SevenNet-0 (machine-learned potential) predicts that LaMnCrIr2As12 (space group P-1, triclinic) has a V/N of 18.6 Å³ per atom.
DFT-r2SCAN gives YTaAg3Ga3 (space group P-4m2, tetragonal) a V/N of 18.4 Å³ per atom.